Task: estimate the rev-vdW-DF2 result for HfI4 adsorbed on the Hf/N termination of HfN(100).
Answer: smallest bond length between Hf of the adsorbate and N of the surface 2.17 angstrom, minimum Hf-Hf bond length between adsorbate and surface 3.19 angstrom, smallest bond length between I of the adsorbate and Hf of the surface 2.96 angstrom and Hf–I bond length in the adsorbate 2.88 angstrom